Computed values

- the reaction Ru(C2H5)Cp(CO)2* + O* → Ru(C2H4)Cp(CO)2* + OH* on Ru(0001) precovered with 7.5 O per nm², 1.59 nm² cell: r2SCAN+rVV10//rev-vdW-DF2 (remark: the same calculation in rev-vdW-DF2 missed its lab check on clean surfaces' barriers; an adsorbed state may be short-lived) activation energy E_a (reference: reactants adsorbed separately) 1.62 eV
- conversion of surface-bound MoF₆ and AlH₂ into surface-bound MoF₅ and AlH₂F on Mo(110): optB88-vdW//rev-vdW-DF2 (remark: the same calculation in rev-vdW-DF2 missed its lab check; an adsorbed state has a lower form, perhaps behind a barrier; a lower path, on which other bonds change too, may exist; only an estimate, as no saddle converged) activation energy E_a (reference: reactants adsorbed separately) 0.19 eV
- CH* + O* → OH* + C* on the Ir(211) surface: RPBE//rev-vdW-DF2 activation energy E_a (reference: reactants adsorbed separately) 1.54 eV
- H transfer from H₂O₂* to Me-amd* to form HMe-amd* and OOH* on Rh(111), HMe-amd: N,N'-dimethylacetamidine, Me-amd: N,N'-dimethylacetamidinate: RPBE//rev-vdW-DF2 (remark: further bonds break past the saddle; the top lies below the separated reactants or products) activation energy E_a (reference: reactants adsorbed separately) 0.24 eV